Calculated properties

At the HSE06 on r2SCAN+rVV10 geometries level, a (001)-oriented anatase TiO₂/SnO₂ superlattice (I41/amd phase, 2/1 cation-layer periodicity, no external stress) (remark: not checked against measurements) shows a computed band gap of 3.75 eV.
At the HSE06 on r2SCAN+rVV10 geometries level, Al-doped antipolar orthorhombic Pbca ZrO₂ with 12.5% Al on the cation sites and 3.12% charge-compensating O vacancies on the O sites (ε_xx = ε_yy = +2% referred to the polar phase's (111) plane, this phase's own lowest-energy orientation, one SQS realization, Zr₂₈Al₄O₆₂) (remark: not checked against measurements; the antipolar phase is strongly distorted) shows a computed band gap (counting any defect levels) of 5.21 eV.
According to HSE06 on r2SCAN+rVV10 geometries, strontium- and hafnium-codoped wurtzite GaN, with 12.5% and 12.5% of cation sites occupied, respectively (no applied stress, one quasirandom Ga₃₆Sr₆Hf₆N₄₈ supercell, single-domain homogeneous reversal by way of the h-BN-type structure) has a computed band gap (at the transition state) of 2.04 eV.
At the DD-PBE0 on r2SCAN+rVV10 geometries level, perovskite BaZrO3 with 1 Ga for Zr and 1 interstitial H in 8 formula units (lowest arrangement found, stress-free, space group Pm) (remark: not checked against measurements; its symmetry isn't settled) shows a computed band gap of 5.05 eV.
At the HSE06 on r2SCAN+rVV10 geometries level, Zn/Mo co-substituted Pca2₁ ZrO₂ (Zn on 6.25% of cation sites, Mo on 6.25% of cation sites) (σ = 0, Zr₂₈Zn₂Mo₂O₆₄ SQS (one configuration), homogeneous P reversal through P4_2/nmc) (remark: the tetragonal structure is distorted) shows a computed band gap (at the transition state) of 3.44 eV.
At the HSE06 on r2SCAN+rVV10 geometries level, HfO₂ in the orthorhombic Pbcn structure (epitaxial constraint: polar phase (101), biaxial strain +3%, orientation chosen by lowest energy for this phase) (remark: not checked against measurements) shows a computed band gap of 6.64 eV.
At the HSE06 on r2SCAN+rVV10 geometries level, zinc-blende-type GaN alloyed with Ca and Sn at cation fractions of 4.17% and 4.17%, respectively (fully relaxed, single Ga₄₄Ca₂Sn₂N₄₈ SQS) (remark: this method missed its lab check) shows a computed band gap (counting any defect levels) of 2.26 eV.
According to HSE06 on r2SCAN+rVV10 geometries, polar o-HfO₂ with 6.25% of the cations replaced by Ag and 4.69% of the O sites left vacant as compensation (stress-free, one Hf₃₀Ag₂O₆₁ SQS, homogeneous ferroelectric reversal, oxygen shifting across the cation planes via the Pbcm phase) has a computed band gap (at the transition state) of 3.72 eV.
According to HSE06 on r2SCAN+rVV10 geometries, polar orthorhombic (Pca21) Hf0.5Zr0.5O2 with Ge on 3.12% of the cation sites and Ti on 3.12% of the cation sites (stress-free, one quasi-random Hf15Zr15GeTiO64 cell, lowest unconstrained path found for polarization reversal in 32 formula units) (remark: the saddle is unconfirmed) has a computed band gap (at the transition state) of 5.00 eV.
At the DFT-PBEsol level, antipolar Pbca-Hf₀.₅Zr₀.₅O₂ with 3.12% of the host cations replaced by yttrium and 3.12% by phosphorus (fully relaxed, single Hf₁₅Zr₁₅YPO₆₄ SQS) (remark: not checked against measurements) shows a computed band gap (counting any defect levels) of 3.73 eV.
At the r2SCAN+rVV10 level, ZrO₂:Al (monoclinic P21/c, 6.25 cat.% Al, compensating V_O at 1.56% of O sites, dopants sequentially filling adjacent cation planes ⊥ polar-phase c axis) (Zr₃₀Al₂O₆₃ supercell, zero stress) (remark: not checked against measurements) shows a computed band gap (counting any defect levels) of 4.16 eV.
At the DFT-r2SCAN level, m-ZrO₂ (space group P21/c) with substitutional Sc at 3.12% of cation sites and H at 1.56% of anion sites (fully relaxed, single Zr₃₁ScO₆₃H SQS) (remark: not checked against measurements) shows a computed band gap (counting any defect levels) of 4.20 eV.